[r2SCAN+rVV10] In₃BiTe₂ (I4/mmm): real permittivity ε′ at 633 nm = -5.4, ε″(633 nm) = 25
[r2SCAN+rVV10] niobium ditelluride (NbTe₂) (R3m): real permittivity ε′ at 633 nm = 14, ε″(633 nm) = 7.5
[DFT (r2SCAN)] ZnCrV₂ (P4/mmm): real permittivity ε′ at 633 nm = 3.4, ε″(633 nm) = 41
[DFT (r2SCAN)] In₂ZrMg (P4/mmm): real permittivity ε′ at 633 nm = 6.5, ε″(633 nm) = 24
[DFT (r2SCAN)] NbMnNiIr (Pmmm): real permittivity ε′ at 633 nm = 9.4, ε″(633 nm) = 42
[r2SCAN+rVV10] GaSrBa (I4mm): real permittivity ε′ at 633 nm = -5.7, ε″(633 nm) = 11
[DFT (r2SCAN)] ZnRh₆Mo (P4/mmm): real permittivity ε′ at 633 nm = -8.1, ε″(633 nm) = 58
[DFT (r2SCAN)] La2Ag3AuZn4 (P-4m2): real permittivity ε′ at 633 nm = -11, ε″(633 nm) = 15
[r2SCAN+rVV10] Ba2NiSbN (P4/mmm): real permittivity ε′ at 633 nm = 5.4, ε″(633 nm) = 4.7
[DFT (r2SCAN)] Au₃Ir₂Ti₃ (P6̄2m): real permittivity ε′ at 633 nm = 4.5, ε″(633 nm) = 25
[DFT (r2SCAN)] Cu₃PdSr₂As₄ (P4̄m2): real permittivity ε′ at 633 nm = -2.6, ε″(633 nm) = 5.5
[DFT (r2SCAN)] Sn₃Ca (P4mm): real permittivity ε′ at 633 nm = -29, ε″(633 nm) = 27
[DFT (r2SCAN)] NiMnScP₂ (I4̄m2): real permittivity ε′ at 633 nm = -2.7, ε″(633 nm) = 21
[DFT (r2SCAN)] PdTmAs (Pnma): real permittivity ε′ at 633 nm = 16, ε″(633 nm) = 18
[DFT (r2SCAN)] ZrCrP (I4/mmm): real permittivity ε′ at 633 nm = 4.7, ε″(633 nm) = 26
[DFT (r2SCAN)] AlWV (Cmcm): real permittivity ε′ at 633 nm = 5.2, ε″(633 nm) = 29
[DFT (r2SCAN)] ordered In₀.₅Ga₀.₅S (I4/mcm): real permittivity ε′ at 633 nm = 6.3, ε″(633 nm) = 2.6
[DFT (r2SCAN)] Al₂Cu₃PdZr₂ (P3m1): real permittivity ε′ at 633 nm = 7.9, ε″(633 nm) = 19
[DFT (r2SCAN)] LuPt (Pnma): real permittivity ε′ at 633 nm = -0.09, ε″(633 nm) = 14
[DFT (r2SCAN)] thorium monosulfide (ThS) (Fm3̄m): real permittivity ε′ at 633 nm = -12, ε″(633 nm) = 5.5
[DFT (r2SCAN)] RhCo₂Te₆ (C2/m): real permittivity ε′ at 633 nm = 8.6, ε″(633 nm) = 26
[DFT (r2SCAN)] Hf3RuGa3 (Cmcm): real permittivity ε′ at 633 nm = -2.2, ε″(633 nm) = 18
[DFT (r2SCAN)] Pt₈Ba₂P (Amm2): real permittivity ε′ at 633 nm = -1.5, ε″(633 nm) = 23
[r2SCAN+rVV10] BiSr₂Sb₂ (Immm): real permittivity ε′ at 633 nm = 3.2, ε″(633 nm) = 12
[DFT (r2SCAN)] Ca4Cd3In (I4/mmm): real permittivity ε′ at 633 nm = -2.0, ε″(633 nm) = 8.8
[DFT (r2SCAN)] Rh₂MgSi (P4/mmm): real permittivity ε′ at 633 nm = -0.16, ε″(633 nm) = 17
[r2SCAN+rVV10] Sn3Sb (C222): real permittivity ε′ at 633 nm = -34, ε″(633 nm) = 24
[r2SCAN+rVV10] LaCa₃Se₄ (I4/mmm): real permittivity ε′ at 633 nm = 2.7, ε″(633 nm) = 0.97
[r2SCAN+rVV10] AsP (R-3m): real permittivity ε′ at 633 nm = 18, ε″(633 nm) = 15
[DFT (r2SCAN)] IrCo₄ (I4/m): real permittivity ε′ at 633 nm = -6.1, ε″(633 nm) = 26
[DFT (r2SCAN)] AlHf₃ (Pm3̄m): real permittivity ε′ at 633 nm = 4.7, ε″(633 nm) = 30
[DFT (r2SCAN)] Cu2ZnSnSe3S (Cm): real permittivity ε′ at 633 nm = 7.0, ε″(633 nm) = 3.7